- CdI2-type MgBr2, +1% biaxial strain in the (0001) plane, other dimensions held: DFT (LDA) (remark: doubtful) lowest optical phonon at the zone centre (negative if imaginary) 100.0 cm⁻¹
- ScInN2 (P3m1): PET-MAD-S 1.6 (machine-learned potential) lowest optical phonon at the zone centre (negative if imaginary) 129.3 cm⁻¹
- MgGa2GeN4 (I-4), -0.75% biaxial strain in the (001) plane: DFT (PBEsol) lowest optical phonon at the zone centre (negative if imaginary) 197.4 cm⁻¹
- MgTiSe3 (P4mm): rev-vdW-DF2 lowest optical phonon at the zone centre (negative if imaginary) -25.85 cm⁻¹
- PbSb2O6 (R3): r²SCAN+rVV10 lowest optical phonon at the zone centre (negative if imaginary) 44.57 cm⁻¹
- V3S4Se2 (P-3m1): rVV10 lowest optical phonon at the zone centre (negative if imaginary) 24.31 cm⁻¹
- CaCdCl4, nanosheet, +3% uniaxial strain in its plane, at right angles to a shortest lattice vector: PET-OMat-S (machine-learned potential) lowest optical phonon at the zone centre (negative if imaginary) 54.45 cm⁻¹
- PbI2, sheet, -1% biaxial strain in its plane: DFT (PBE) lowest optical phonon at the zone centre (negative if imaginary) 55.05 cm⁻¹